Calculated properties

With r2SCAN+rVV10, we obtain for polar orthorhombic (Pca21) ZrO2 with Al on 3.12% of the cation sites and H on 1.56% of the anion sites (stress-free, one quasi-random Zr31AlO63H cell, uniform polarization reversal with the polar and spacer layers swapping roles) (remark: not checked against measurements) a ferroelectric switching barrier of 40.6 meV per formula unit, an end-point energy difference of the switching path (final minus initial) at fixed dopant arrangement of 16.8 meV per formula unit and a Psp (half the switching charge along c) of 50.3 μC/cm2.

Calculations on Pd on Al's site in α-Al2O3 (R-3c) (charge 0, spin 1/2, about C1 symmetry, nucleus: O with 3 Al at 1.82 to 1.96 Å and 1 Pd at 2.14 Å, 2.14 Å from the atom with the most spin) with HSE06 yield a smallest-magnitude principal value of the ¹⁷O hyperfine tensor of -49.6 MHz, a principal component of A(¹⁷O) with the second-largest magnitude of -49.7 MHz, a largest-magnitude principal value of the ¹⁷O hyperfine tensor of -127 MHz and a core-polarization contribution to the ¹⁷O isotropic hyperfine coupling constant of 20.6 MHz.

With r2SCAN, we obtain for a Mg–Al defect pair (Mg_Zn–Al_Zn) in wurtzite ZnO (charge +1, Cs symmetry, local vibrational mode: the highest of 9) (remark: its lab check passed, but had no case like this) a vibrational frequency in the harmonic approximation of 699 cm^-1.

Calculations on an adsorbed tantalum cluster of 3 atoms on single-layer MoTe₂ (not reacted with the substrate) with PBEsol (remark: the same calculation in r2SCAN+rVV10 missed its lab check; rests on an intact structure that is metastable against reacting with the surface) yield a flat-lying to heaped or upright conversion energy of 1.02 eV.

With HSE06 on r2SCAN+rVV10 geometries, we obtain for polar o-HfO₂ co-doped on the cation sublattice with Mg (3.12%) and W (3.12%) (stress-free, one Hf₃₀MgWO₆₄ SQS, most favourable unconstrained ferroelectric reversal path identified in a cell of 32 f.u.) (remark: not checked against measurements) a ferroelectric switching barrier of 66.2 meV per formula unit.

Calculations on Mg-site B in ordered Mg₀.₂₅Zn₀.₇₅Se (P-43m) (ordered alloy) with r2SCAN with HSE06 band edges + a hydrogenic model with r2SCAN's band mass (remark: the host's gap may be too narrow; this method missed its lab check) yield a trap level Et − Ev (0/+) of 2.61 eV and a trap depth Ec − Et (0/+) of 0.03 eV.

With HSE06-D3(BJ)//r2SCAN+rVV10, we obtain for the etch reaction LaCl3(s) + C2H6(g) → LaCl2(C2H5)(g) + HCl(g) of bulk solid LaCl₃ (P63/m) (remark: only r2SCAN+rVV10 has a lab check's verdict) an overall reaction energy, normalised to the number of atoms removed of 6.22 eV.

With r2SCAN, we obtain for La-site Cr in hexagonal La₂O₃ (P-3m1) (μ_tot(q = +1) = 2 μB, μ_tot(q = 0) = 3 μB) (remark: this method missed its lab check) a trap level Et − Ev (0/+) of 2.47 eV and a trap depth Ec − Et (0/+) of 1.76 eV.

Calculations on N diffusion along the coincidence-site-lattice interface between Mo(110) and Ti(0001) (surface cell ratio 15:14, misorientation 0.4°, Ti strain ε1 = 1.4%, ε2 = -0.6%) with PBEsol (remark: the same calculation in r2SCAN missed its lab check; an idealized interface; may depend on the cell's width; some host atoms leave their sites in the lowest form; the defect probably lies lower away from the interface; a lower structure of the clean boundary exists) yield a relative energy of interstitial N, referenced to the most stable N state there of 0.00 eV.

With r2SCAN+rVV10 on rev-vdW-DF2 geometries, we obtain for an ordered monolayer of the alcohol C12H26O (R-OH → RO* + ½ H2, R = dodecyl) on bare Co(0001) (remark: this kind of calculation missed its lab check) a SAM packing density with the lowest energy per adsorbate (3.81 vs 4.76 vs 5.44) of 4.76 molecules/nm².

Calculations on an adlayer of CoCp on Co/Si-terminated CoSi2(110) (1.62 nm² of surface per periodic cell) with RPBE//rev-vdW-DF2 (remark: not checked against measurements) yield an average formation energy per adsorbate at a coverage of 0.6 nm⁻², relative to bulk Co and gas-phase CH₄ and H₂ of 5.42 eV, an average formation energy per adsorbate at a coverage of 1.2 nm⁻², relative to bulk Co and gas-phase CH₄ and H₂ of 5.44 eV, an average formation energy per adsorbate at a coverage of 1.9 nm⁻², relative to bulk Co and gas-phase CH₄ and H₂ of 5.48 eV, an average formation energy per adsorbate at a coverage of 2.5 nm⁻², relative to bulk Co and gas-phase CH₄ and H₂ of 5.50 eV, an average formation energy per adsorbate at a coverage of 3.1 nm⁻², relative to bulk Co and gas-phase CH₄ and H₂ of 6.14 eV and an average formation energy per adsorbate at a coverage of 3.7 nm⁻², relative to bulk Co and gas-phase CH₄ and H₂ of 6.49 eV.

With HSE06, we obtain for S on Si's site next to a vacancy of Si in diamond cubic Si (Fd-3m) (in its lowest form at each charge) a relaxation volume in charge state +1 with the Fermi level at the valence band maximum of -15.6 Å³, a relaxation volume ΔV_rel of the +1 charge state, Fermi energy at the conduction band edge of -18.4 Å³, a minimum dE_f/dε over defect orientations for biaxial tensile strain in the (001) plane, q = +1, EF at the VBM of 68 meV/%, a maximum dE_f/dε over defect orientations for biaxial tensile strain in the (001) plane, q = +1, EF at the VBM of 223 meV/%, a dE_f/dε for uniaxial stress ∥ [110] (ε > 0 in tension, q = +1, EF = E_VBM, min. over orientations) of -18 meV/% and a max ∂E_form/∂ε for [110] uniaxial stress, tension positive, maximum taken over orientations, charge state q = +1, εF = VBM of 226 meV/%.

Calculations on single Sn atom on free-standing ML 1H-WSe₂ with a pair of nearest-neighbour vacant Se columns (adsorption site, 77-atom periodic sheet) with HSE06+rVV10 on r2SCAN+rVV10 geometries yield an ε_HOMO relative to E_vac on the atom's side of -5.56 eV and a LUMO energy relative to the vacuum level on the atom's side of -4.47 eV.

With r2SCAN with half a core hole, we obtain for an O atom (neighbours Ga at 1.82 Å (which has 4 O), Zn at 1.89 Å (3 O), Ga at 1.89 Å (4 O); 2.89 Å from the defect) at an O vacancy (charge +2; the missing O was bonded to 2 Ga and 2 Zn; nearest metals Ga at 1.9 Å, Zn at 2.2 Å, Zn at 2.3 Å, Ga at 3.3 Å and Zn at 3.6 Å) in amorphous Ga-Zn oxide (Ga:Zn = 1:1) (1 eV broadening, energy scale calibrated to ZnO's measured peak) (remark: such values missed their lab check; a learned potential made the glass; includes a lasting rearrangement of the glass) an O K-edge absorption threshold (taken at a cross-section of 0.25 Mb) of 532.40 eV, an O K-edge absorption centroid position in the 528–548 eV window of 539.22 eV and a photon energy hν of the single maximum in the O K-edge photoabsorption cross-section of 537.2 eV.

Calculations on the aqueous conversion of [Ti(C6H4O2)(OH)(H2O)4]⁺ (pentagonal bipyramidal, singlet, ligand bound by 2 phenolic O) to [Ti(C6H4O2)(OH)(H2O)3]⁺ (octahedral, singlet, ligand bound by 2 phenolic O) (balanced by liquid water; ligand, in any protonation state: catecholate) with r2SCAN-D4/SMD//B3LYP-D4 with no outer waters (remark: not checked against measurements) yield a standard Gibbs energy change at 25 °C of -8.1 kJ mol⁻¹.

Calculations on In-site Mn in zincblende InP (charge -1, spin 5/2, about Td symmetry, nucleus: In with 4 P at 2.55 to 2.56 Å, 8.35 Å from the atom with the most spin, mean of 12 alike) with PBEsol on HSE06 geometries (remark: the isotropic part lacks core polarization) yield an isotropic hyperfine coupling constant a_iso for ¹¹⁵In of 3.33 MHz and a ¹¹⁵In anisotropic HF coupling A_aniso (A∥ = A_iso + 2A_aniso) of 0.14 MHz.